PbBiO2I (lead bismuth oxyiodide) (space group Cmcm)
functional: r2SCAN, on the structure from HSE06, of the electrons alone, at long wavelengths
r2SCAN refractive index: 2.482
r²SCAN-calculated refractive index anisotropy Δn: 0.161

LiZnSb (space group F-43m)
functional: r2SCAN, on the structure from HSE06, of the electrons alone, at long wavelengths
r2SCAN refractive index: 3.867
r²SCAN-calculated refractive index anisotropy Δn: 0.000

BiNbO4 (space group C2/c)
functional: r2SCAN, on the structure from HSE06, of the electrons alone, at long wavelengths
r2SCAN refractive index: 2.475
r²SCAN-calculated refractive index anisotropy Δn: 0.200

NaAuI2 (space group R-3m)
functional: r2SCAN, on the structure from HSE06, of the electrons alone, at long wavelengths
r2SCAN refractive index: 1.783
r²SCAN-calculated refractive index anisotropy Δn: 0.452

PbCO3 (lead(II) carbonate) (space group R-3c)
functional: r2SCAN, on the structure from HSE06, of the electrons alone, at long wavelengths
r2SCAN refractive index: 1.907
r²SCAN-calculated refractive index anisotropy Δn: 0.213
lab value: PbCO3 (cerussite, Pnma): refractive index 2.08 (at 589 nm, single value), size of the birefringence 0.274 (single crystal, at 589 nm)

ThBaP2 (space group R-3m)
functional: r2SCAN, on the structure from HSE06, of the electrons alone, at long wavelengths
r2SCAN refractive index: 3.368
r²SCAN-calculated refractive index anisotropy Δn: 0.276

cubic perovskite caesium magnesium fluoride
functional: r2SCAN, on the structure from HSE06, of the electrons alone, at long wavelengths
r2SCAN refractive index: 1.537
r²SCAN-calculated refractive index anisotropy Δn: 0.000

W3TiCs2O12 (space group R-3m)
functional: r2SCAN, on the structure from HSE06, of the electrons alone, at long wavelengths
r2SCAN refractive index: 2.310
r²SCAN-calculated refractive index anisotropy Δn: 0.002

OsSbS (space group P21/c)
functional: r2SCAN, on the structure from r2SCAN, of the electrons alone
r2SCAN refractive index: 4.024
r²SCAN-calculated refractive index anisotropy Δn: 0.185

SbAsO3 (space group Pca21)
functional: r2SCAN, on the structure from r2SCAN+rVV10, of the electrons alone, at long wavelengths
r2SCAN refractive index: 2.068
r²SCAN-calculated refractive index anisotropy Δn: 0.193

La4B5H9O10 (space group C2)
functional: r2SCAN, on the structure from HSE06, of the electrons alone, at long wavelengths
r2SCAN refractive index: 1.826
r²SCAN-calculated refractive index anisotropy Δn: 0.019

CdBF4 (space group C2/m)
functional: r2SCAN, on the structure from r2SCAN, of the electrons alone, at long wavelengths
r2SCAN refractive index: 1.556
r²SCAN-calculated refractive index anisotropy Δn: 0.119

Na5H5B6O14 (space group P-1)
functional: r2SCAN, on the structure from r2SCAN, of the electrons alone, at long wavelengths
r2SCAN refractive index: 1.537
r²SCAN-calculated refractive index anisotropy Δn: 0.160

LiPa7P4S12 (space group P1)
functional: r2SCAN, on the structure from r2SCAN+rVV10, of the electrons alone, at long wavelengths
r2SCAN refractive index: 3.616
r²SCAN-calculated refractive index anisotropy Δn: 0.245

ZrSrN2 (space group R-3m)
functional: r2SCAN, on the structure from r2SCAN+rVV10, of the electrons alone, at long wavelengths
r2SCAN refractive index: 3.018
r²SCAN-calculated refractive index anisotropy Δn: 0.205

ThCaSbAs (space group R3m)
functional: r2SCAN, on the structure from HSE06, of the electrons alone, at long wavelengths
r2SCAN refractive index: 3.677
r²SCAN-calculated refractive index anisotropy Δn: 0.424